Calculated properties

compound	space group	case	functional	remark	isotropic ⁹¹Zr hyperfine coupling a [MHz]
monoclinic ZrO2	P21/c	Al on Zr's site next to interstitial H, charge -1, spin 1/2, about C1 symmetry, nucleus: Zr with 7 O at 2.05 to 2.30 Å, 5.79 Å from the atom with the most spin	HSE06	hardly checked against measurements for such a metal; this charge is never the stable one; much of the isotropic part may be the PAW potential's error; the isotropic part is numerically unsure by about 3 MHz; the orbital term is left out, and may be large; the isotropic part lacks core polarization	-6.06
HfZrO4	Pc	Al on Zr's site next to F on O's site, polar orthorhombic phase, Hf and Zr in alternate (001) planes, charge +1, spin 1/2, on the O site with 2 Hf and 1 Zr at a mean 2.11 Å, about C1 symmetry, nucleus: Zr with 7 O at 2.08 to 2.26 Å, 3.6 Å from the atom with the most spin	DD-PBE0 on HSE06 geometries	a lower, rearranged state exists; the isotropic part is numerically unsure by about 3 MHz; the isotropic part lacks core polarization	5.21